DFT results

Calculations on the band of the rock of CH3 bonded to Si (mixed with the antisymmetric Si-C stretch of CH3 bonded to Si; the 2nd highest in wavenumber of 3 such; 2 modes per cell) at the reacting site after the step O-H* + SiMe3(NMe2) → O-SiMe3* + HNMe2 on 4H-SiC(0001) with 1 ML of OH atop the surface Si atoms (1.0 nm² per periodic cell) with r2SCAN+rVV10 (remark: an idealized termination; the product may have lower forms) yield a harmonic wavenumber of the band's lowest mode of 766 cm-1 and a harmonic wavenumber of the band's highest mode of 779 cm-1.
With GGA-PBEsol, we obtain for the Al vacancy on fcc Al(331) (ideal cut) (remark: the same calculation in r2SCAN missed its lab check on pure metals' adatoms) a migration barrier (along [-110]) of 0.62 eV, an activation energy of diffusion, formation plus migration (along [-110]) of 0.78 eV, a migration barrier (across [-110]) of 1.32 eV and an activation energy of diffusion, formation plus migration (across [-110]) of 1.49 eV.
Calculations on the dissociative attachment process e + WSCl2 → Cl + WSCl⁻ in the gas phase with B2GP-PLYP-D3(BJ)//ωB97X-D3(BJ) (remark: not checked against measurements; a ground state's spin is unsure) yield a thermochemical threshold energy at 0 K of 2.53 eV.
Calculations on a substitutional Si impurity at the Be site (Si(Be)) in wurtzite BeO (defect charge q = 0, n_def = 1 × 10^20 cm^-3, orientation-averaged) with HSE06 (partly with r2SCAN force constants) + T-matrix and Boltzmann transport (remark: the same calculation in r2SCAN missed its lab check) yield a lattice thermal conductivity at 300 K (with only the defect's mass change) of 245 W/(m K) and a lattice thermal conductivity at 300 K (with only the defect's force-constant change) of 140 W/(m K).
Calculations on the gas-phase dissociative ionization e⁻ + Pd(acac) → Pd + acac⁺ (rearranged) + 2 e⁻ (acac: acetylacetonato) with PBE0-D3(BJ)//ωB97X-D3(BJ) (remark: not checked against measurements) yield a thermochemical threshold energy at 0 K of 10.99 eV.
With r2SCAN+rVV10, we obtain for the band of the Si-Sn stretch of SnH3 bonded to Si (mixed with the motion of the slab's own bonds; one mode per cell) at the reacting site after the step SnH4(g) → SnH3* + H* (at the two atoms of one dimer (bare Si and bare Si)) on bare Si(001) slab with the (2×1) reconstruction (2.4 nm² per periodic cell) (remark: the product may have lower forms) a mean length of the stretching bonds of 2.569 Å and a Cartesian force constant between the bond's two atoms (along the bond) of 7.3 eV/Å².
With r²SCAN, we obtain for a substitutional Ir impurity at the Si site (Ir(Si)) in low quartz (SiO2) (ground-state structure at each charge state q) (remark: the supercell may bias an open shell's anisotropy; not checked against measurements) a lowest principal value of the elastic dipole (positive if it expands the crystal) (charge 0) of 1.6 eV, a middle principal value of the elastic dipole (positive if it expands the crystal) (charge 0) of 8.0 eV and a highest principal value of the elastic dipole (positive if it expands the crystal) (charge 0) of 17.2 eV.
With r2SCAN with a full core hole, we obtain for an O atom (neighbours In at 2.05 Å (which has 5 O), In at 2.09 Å (6 O), In at 2.25 Å (6 O), In at 2.47 Å (6 O)) in amorphous In-Ga oxide (In:Ga = 3:1) (defect-free, quenched sample 1, rearranged to a lower form, 1 eV broadening, energy scale calibrated to ZnO's measured peak) (remark: not checked against measurements; a learned potential made the glass) a peak cross-section of the O K-edge absorption (1st of 3 peaks) of 0.87 Mb, a peak cross-section of the O K-edge absorption (2nd of 3 peaks) of 0.79 Mb and a peak cross-section of the O K-edge absorption (3rd of 3 peaks) of 0.70 Mb.
With DFT-LDA, we obtain for anatase TiO2 with 2 Sn for Ti in 8 formula units (one quasi-random cell, stress-free) (remark: the same calculation in r2SCAN+rVV10 missed its lab check; these methods wrongly put other TiO2 phases below rutile) an energy relative to the rutile phase of 15.7 meV per formula unit.
Calculations on the reaction Co(cyclo[CCHCHCHCH])* → Co* + cyclo[CCHCHCHCH]* on Co/Si-terminated CoSi(100) with rev-vdW-DF2 (remark: this method puts whole depositions too far uphill) yield a reaction energy (each species adsorbed separately) of 1.32 eV.
With r²SCAN, we obtain for O-deficient site (V_O) with added N close to the a-HfO2/a-In2O3 interface (distance from interface 1 into the amorphous In2O3: 1.3 Å) (remark: one site in one model; a nearby site is lower; a lower state of another sort isn't counted; a lower structure may be missing; includes a wider rearrangement of the stack; an unsure charge correction; not checked against measurements) a binding energy (positive if bound) relative to a free N atom (Fermi level at the VBM of amorphous In2O3) of 5.57 eV, a binding energy (positive if bound) relative to a free N atom (Fermi level at mid-gap of amorphous In2O3) of 4.45 eV and a binding energy (positive if bound) relative to a free N atom (Fermi level at the CBM of amorphous In2O3) of 3.33 eV.
With rev-vdW-DF2, we obtain for SiH3Cl adsorbed on Si-terminated CoSi2(111) a zero-point energy change on adsorption of 0.02 eV, a net Bader charge on the adsorbate of -0.03 e, a work function change on adsorption (one adsorbate per 1.12 nm²) of -0.12 eV and a highest harmonic wavenumber of the adsorbate of 2189 cm-1.
Calculations on an In atom (neighbours O at 2.09, 2.10, 2.10, 2.18 and 2.24 Å; nearest metal Ga at 3.06 Å; 2.33 Å from the defect) at an O vacancy (charge +1; the missing O was bonded to 3 In; nearest metals In at 1.9 Å, In at 2.1 Å, In at 2.3 Å, In at 3.4 Å and In at 3.4 Å) in amorphous ternary oxide containing indium and gallium in a mole ratio of 2 to 1 with r²SCAN (remark: not checked against measurements; a learned potential made the glass; this method's Ga and In couplings were 30 to 70% too small in two measured radicals; the isotropic part lacks core polarization; this form is never the stable one in HSE06) yield an isotropic ¹¹⁵In hyperfine coupling of 80.9 MHz, a principal ¹¹⁵In hyperfine value (smallest in size) of 78.5 MHz, a principal ¹¹⁵In hyperfine value (middle in size) of 79.2 MHz and a principal ¹¹⁵In hyperfine value (largest in size) of 84.8 MHz.
Calculations on perovskite SrTiO3 with 3 Ba for Sr in 8 formula units (one quasi-random cell, stress-free, space group Cm, pseudocubic axes a ≤ b ≤ c) with GGA-PBEsol (remark: not checked against measurements; omits the quantum motion that keeps real SrTiO3 non-polar; includes local shifts around the defects) yield a mean polar displacement of Ti along a of 0.066 Å, a mean polar displacement of Ti along b of 0.072 Å and a mean polar displacement of Ti along c of 0.072 Å.
Calculations on a substitutional In impurity at the Ga site (In(Ga)) in monoclinic Ga2O3 (octahedral Ga site, neutral charge state, defect concentration 1 × 10²⁰ cm⁻³, directionally averaged) with r2SCAN + T-matrix and Boltzmann transport (remark: this method missed its lab check; probably a little high, from the phonon mesh) yield a reduction of the lattice thermal conductivity at 300 K of 9.5 % and an added thermal resistivity at 300 K of 5.6 m K/kW.
Calculations on the reaction C4H10O3P* → C4H10O2P* + O* at a full inhibitor layer of butylphosphonic acid (bound by BuPO3H2 → PC4H10O3* + ½ H2; 5.9 per nm²) on bare Mo(110) (1.54 nm² cell) with transition-state theory on rev-vdW-DF2//r2SCAN+rVV10 (remark: r2SCAN+rVV10 missed its lab check on layers' densities and losses; a structure isn't fully relaxed; other bonds change too) yield a Arrhenius activation energy of the forward reaction (250 °C) of 1.43 eV, a log10 of the rate constant of the forward reaction in s⁻¹ (250 °C) of -0.3 and a log10 of the forward rate per site in s⁻¹, ignoring the reverse reaction (250 °C) of -0.3.
With transition-state theory on r2SCAN+rVV10, we obtain for the reaction Nb-O + H2O → Nb-OH + H-O of one molecule with one Nb-O bond in a-Nb2O5 (representative scissile bond of 2.05 Å, attacked Nb center 7-fold coordinated by O, departing O 2-fold by Nb with a bond angle of 110°) (remark: not checked against measurements; a learned potential made the glass; other bonds change too; may be several orders of magnitude too high; the search is unsure in glasses with a metal; includes the molecule's move from another atom, where it may react more easily; the attacked bond doesn't fully break; no tunnelling or back reaction) a log10 of the rate constant in s⁻¹ (once the molecule is beside the bond, 25 °C) of -11.7.
Calculations on an isolated system of one neutral vanadium atom and one neutral iodine atom (energies in the center-of-mass system, classical scattering by the repulsive branch of the lowest state identified) with scalar-relativistic Hartree-Fock (remark: not checked against measurements) yield a momentum-transfer cross section (at 100 eV) of 4.89 Å², a momentum-transfer cross section (at 300 eV) of 2.96 Å², a momentum-transfer cross section (at 1000 eV) of 1.50 Å² and a momentum-transfer cross section (at 3000 eV) of 0.771 Å².
With r2SCAN+rVV10, we obtain for wz-Al0.75Sc0.25N with Ti and compensating vacancies on 12.5% and 4.17% of the cation lattice sites, respectively (fully relaxed Al28Sc12Ti6N48 supercell, one special quasi-random structure) a static permittivity perpendicular to c (at fixed strain) of 10.42 and a static permittivity along c (at fixed strain) of 19.90.
Calculations on perovskite-type SrHfO3 co-doped on the Hf sublattice with 1 Y and 1 Ta per 8 formula units (minimum-energy configuration among those sampled, fully optimized, P-1 symmetry, a ≤ b ≤ c in pseudocubic notation) with r2SCAN+rVV10 (remark: this method missed its lab check) yield a soft-mode frequency along a of 79 cm-1, a soft-mode frequency along b of 137 cm-1, a soft-mode frequency along c of 213 cm-1, a soft-mode share of the ionic permittivity along a of 0.11, a soft-mode share of the ionic permittivity along b of 0.11 and a soft-mode share of the ionic permittivity along c of 0.14.
With r2SCAN+rVV10, we obtain for Ga-doped antipolar orthorhombic Pbca Hf0.5Zr0.5O2 with 6.25% Ga on the cation sites and 1.56% charge-compensating O vacancies on the O sites (epitaxially strained to the (111) plane of the polar phase at -2% biaxial strain, in its own lowest-energy orientation, single Hf15Zr15Ga2O63 SQS) an effective coordination number of O of 3.4 and a mean bond length of O of 2.115 Å.
With harmonic transition-state theory on optB88-vdW//rev-vdW-DF2, we obtain for the reaction Pt(MeCp)(CH3)3* → Pt(cyclo[C(CH2)CHCHCHCH])(CH3)3* + H* on Si-terminated PtSi(011) (axes b < a < c) (remark: the same calculation in rev-vdW-DF2 missed its lab check on barriers; a pose with a barely broken bond is lower) a log10 of the backward rate constant in s⁻¹ (300 °C, per site at unit coverages) of -0.1.
With HSE, we obtain for F at an interstitial site paired with H at an interstitial site (F(i)–H(i)) in monoclinic HfO2 (P21/c) (net spin moment: 1 μB for charge +1, 0 μB for charge 0) (remark: the host also self-traps holes; such energies were too low in their lab check) a vertical photoionization energy (hole release from charge +1) of 2.64 eV.
Calculations on the reaction TaCp(CO)2* → TaCp(CO)* + CO* on Si-terminated TaSi2(10-12) with rev-vdW-DF2 (remark: this method puts whole depositions too far uphill; the surface itself rearranges) yield a reaction energy (each species adsorbed separately) of -0.53 eV.
Calculations on CH3C(O)C(CH)CH2(ads) → CH2C(CH)C(CH2)O(ads) + H(ads) on the Ru(10-11) surface with optB88-vdW//rev-vdW-DF2 (remark: the same calculation in rev-vdW-DF2 missed its lab check) yield an activation barrier from the adsorbed reactant of 0.65 eV.
Calculations on the aqueous-phase reaction between SiH2F(SiH3) and H2O forming HF and SiH2(OH)(SiH3) (1 molar in pure water, molecules treated as undissociated, explicit solvent omitted) with r2SCAN-D4/SMD//B3LYP-D4 (remark: checked against only a few measurements; the continuum hydrates HF too weakly) yield a Gibbs energy of reaction at 25 °C of 33.4 kJ/mol.
With ωB97X-D3(BJ), we obtain for gaseous GeH3(NCO) (name: (isocyanato)germane) a Ge-H distance (center to ligand) of 1.531 Å, a Ge-N distance of 1.838 Å, a smallest H-Ge-H angle of 111 degrees, a largest H-Ge-H angle of 112 degrees, a smallest H-Ge-N angle of 107 degrees and a largest H-Ge-N angle of 108 degrees.
Calculations on interstitial carbon at the coincidence boundary between RuAl(110) and the Ta-terminated (0001) surface of WC-type TaN (solute coverage 1 atom per 1.51 nm², 6:10 coincidence cell, 24.7° rotation, TaN strained 1.6% and -0.5%) with r²SCAN (remark: not checked against measurements; an idealized interface, with no sites tried inside the TaN; a lower, rearranged form isn't counted; the host has moments that may be an artifact; the conductor would break within itself first) yield a free-surface segregation energy from an interstitial site in bulk RuAl (negative if bound) (solute on the TaN fracture surface) of -1.75 eV.
Calculations on the bcc Mo(110) / 3 atomic planes of N-terminated rock-salt TiN(111) / hcp Ru(0001) junction (stacking sequence from the bottom, 14:12:15 surface-cell match, coherency strain at most 3.8%, relative azimuthal rotation of close-packed rows between neighbours 0° then 19°) with r²SCAN (remark: an idealized interface) yield an interlayer spacing (between the lower Mo and the TiN) of 1.22 Å, a shortest Mo-N distance (between the lower Mo and the TiN) of 2.07 Å and a shortest Mo-Ti distance (between the lower Mo and the TiN) of 2.88 Å.
Calculations on the gas-phase reaction Fe(PF3)3 → Fe(PF3)2 + PF3 with ωB97M(2)//PBE0-D3(BJ) (remark: this method missed its lab check) yield a bond dissociation enthalpy at 298 K of 187.9 kJ/mol.
Calculations on gaseous Al(NH2)3 (name: triamidoaluminium) with ωB97M-V//ωB97X-D3(BJ) yield a vertical ionization energy of 9.28 eV.
Calculations on an isolated system of one neutral aluminum atom and one neutral chromium atom (most stable electronic state found, plus sign indicates excess positive charge on the Cr side) with scalar-relativistic r2SCAN yield a dipole moment (1.6 Å apart) of 3.03 D, a dipole moment (1.8 Å apart) of 1.20 D, a dipole moment (2 Å apart) of 1.59 D, a dipole moment (2.2 Å apart) of 1.87 D and a dipole moment (2.4 Å apart) of 1.33 D.